Q: What does r2SCAN+rVV10 give for silver metaborate (AgBO₂) (P2₁/c, No. 14)?
A: The calculated electronic band gap is 1.99 eV.

Task: estimate the constrained RPA (on r2SCAN's bands without spin) result for tolbachite (copper(II) chloride) (bands: r2scan).
Answer: U_cRPA (frontier d bands) 3.2 eV, U_cRPA/W for the frontier d states 3.62 and interionic electron-transfer cost normalised to the hopping-induced spread of the orbitals 3.95

Task: estimate the r2SCAN+U result for Cs₂VMoF₆ (P3̄m1, No. 164).
Answer: V/N 19.3 Å³ per atom

Task: estimate the PBE result for baddeleyite-type hafnium oxide.
Answer: magnetic moment per atom 0.00 Bohr magnetons per atom